DFT results

r²SCAN gives CaLa4Al2 in R-3m an average Bader volume per Ca atom of 16.6 Å3, an average Bader volume per La atom of 31.6 Å3 and an average Bader volume per Al atom of 39.7 Å3.
r²SCAN predicts that orthorhombic Zr3Rh in No. 63 has an average Bader volume per Zr atom of 19.5 Å3 and an average Bader volume per Rh atom of 25.1 Å3.
r²SCAN gives cubic ZnZrF6 an average Bader volume per Zn atom of 8.4 Å3, an average Bader volume per Zr atom of 9.9 Å3 and an average Bader volume per F atom of 16.4 Å3.
r2SCAN+rVV10 gives triclinic Sb6O5F8 in No. 1 an average Bader volume per Sb atom of 20.7 Å3, an average Bader volume per O atom of 14.3 Å3 and an average Bader volume per F atom of 15.6 Å3.
r2SCAN+rVV10 predicts that monoclinic AuGeTe4 in No. 12 has an average Bader volume per Au atom of 22.7 Å3, an average Bader volume per Ge atom of 18.9 Å3 and an average Bader volume per Te atom of 29.3 Å3.
r2SCAN+U predicts that NaCrZr2F11 in C2/m has an average Bader volume per Na atom of 8.6 Å3, an average Bader volume per Cr atom of 10.3 Å3, an average Bader volume per Zr atom of 9.5 Å3 and an average Bader volume per F atom of 16.0 Å3.
r²SCAN gives cubic LuCu6O8Br in No. 225 an average Bader volume per Lu atom of 10.9 Å3, an average Bader volume per Cu atom of 10.3 Å3, an average Bader volume per Br atom of 31.0 Å3 and an average Bader volume per O atom of 11.1 Å3.
r2SCAN+rVV10 predicts that orthorhombic NaLa2CuS4 in No. 63 has an average Bader volume per Na atom of 11.2 Å3, an average Bader volume per La atom of 20.6 Å3, an average Bader volume per Cu atom of 14.4 Å3 and an average Bader volume per S atom of 32.3 Å3.
r²SCAN gives cubic SrInSn4 in No. 216 an average Bader volume per Sr atom of 21.5 Å3, an average Bader volume per In atom of 31.6 Å3 and an average Bader volume per Sn atom of 30.9 Å3.
r2SCAN+rVV10 predicts that monoclinic Tl2HfI4Cl2 in No. 12 has an average Bader volume per Tl atom of 32.8 Å3, an average Bader volume per Hf atom of 12.9 Å3, an average Bader volume per I atom of 43.4 Å3 and an average Bader volume per Cl atom of 29.8 Å3.
r2SCAN+rVV10 predicts that monoclinic C4H6CuO6 in No. 14 has an average Bader volume per Cu atom of 9.5 Å3, an average Bader volume per H atom of 4.3 Å3, an average Bader volume per C atom of 6.4 Å3 and an average Bader volume per O atom of 14.8 Å3.
r²SCAN predicts that tetragonal LaPdPtIn2 in No. 129 has an average Bader volume per La atom of 23.6 Å3, an average Bader volume per Pd atom of 22.8 Å3, an average Bader volume per Pt atom of 28.2 Å3 and an average Bader volume per In atom of 19.8 Å3.
r²SCAN gives tetragonal BaCdAsF in No. 129 an average Bader volume per Ba atom of 25.5 Å3, an average Bader volume per Cd atom of 20.6 Å3, an average Bader volume per As atom of 32.5 Å3 and an average Bader volume per F atom of 15.2 Å3.
r2SCAN+rVV10 predicts that tetragonal (H5O2)2(SO4) in No. 114 has an average Bader volume per H atom of 1.5 Å3, an average Bader volume per S atom of 3.6 Å3 and an average Bader volume per O atom of 18.0 Å3.
r²SCAN predicts that tetragonal Ti2SiP3 in No. 115 has an average Bader volume per Ti atom of 9.2 Å3, an average Bader volume per Si atom of 12.7 Å3 and an average Bader volume per P atom of 18.3 Å3.
r²SCAN predicts that tetragonal ZrTi2Pd in No. 123 has an average Bader volume per Zr atom of 20.7 Å3, an average Bader volume per Ti atom of 13.9 Å3 and an average Bader volume per Pd atom of 22.4 Å3.